When Hf3TiBi2P2 (space group P3m1) is calculated with PBEsol, the bulk modulus B is 120 GPa. We ran PET-OMat-S (machine-learned potential) on La3IrIn3Sn2 (space group P-62m, #189) and found that its bulk modulus B is 59 GPa. When AgAuCuGa2 (space group Fmm2, #42) is calculated with PBEsol (remark: doubtful: it relaxed to a cell whose proportions differ from the given one's by over 8%), the bulk modulus B is 115 GPa. We ran PBEsol on Co3Pt (space group I4/mmm, #139) and found that its bulk modulus B is 243 GPa. We ran PET-OMat-S+D3(BJ) (machine-learned potential) on Hf2PtSe4Te2 (space group Cm, #8) (remark: doubtful: the cell is unstable against strain in DFT) and found that its bulk modulus B is 34 GPa. When Sr2CaIr (space group Pnma, #62) is calculated with PBEsol, the bulk modulus B is 31 GPa. When Hf3Pb (space group Pm-3m, #221) is calculated with BEEF-vdW, the bulk modulus B is 105 GPa. When FrK2AgAu2Bi2 (space group C2/m, #12) is calculated with HSE06, the bulk modulus B is 17 GPa. We ran SevenNet-0 (machine-learned potential) on Nb2MoGa2 (space group P4/mbm, #127) and found that its bulk modulus B is 172 GPa. We ran PET-OMat-S (machine-learned potential) on Ni7PtSi4 (space group I-42m, #121) and found that its bulk modulus B is 166 GPa. When SrMg2Ag4 (space group I4/mmm) is calculated with PBEsol, the bulk modulus B is 60 GPa. We ran r²SCAN on Ta2Nb2As3P5 (space group P1) and found that its bulk modulus B is 155 GPa. When La2Au3GaAl4 (space group P-4m2, #115) is calculated with PBEsol, the bulk modulus B is 100 GPa. When Ti2Mo2Rh (space group I4/mmm, #139) is calculated with PBEsol, the bulk modulus B is 218 GPa. We ran PET-OMat-S (machine-learned potential) on V2AlN (space group P6_3/mmc, #194) and found that its bulk modulus B is 163 GPa. We ran SevenNet-0 (machine-learned potential) on Co5Al (space group P-62m, #189) and found that its bulk modulus B is 188 GPa.